## ScAl$_{3}$B$_{2}$N$_{6}$ in Cm, monoclinic
PET-MAD-S 1.6 (machine-learned potential) results
volume per atom: 10.2 Å^3/atom